First-principles data

compound, space group, functional, largest spin moment on one atom [μB]
orthorhombic LiCuCl3, "Cmc21, orthorhombic", rev-vdW-DF2, 0.492
monoclinic Mn2CrS6, "C2/m, monoclinic", HSE06 hybrid DFT, 3.434